* Zr3Ru2Si4 (C2/m): GGA-PBEsol heat of formation -0.89 eV atom⁻¹
* SrCaZnP2 (Cmc21): HSE heat of formation -1.08 eV atom⁻¹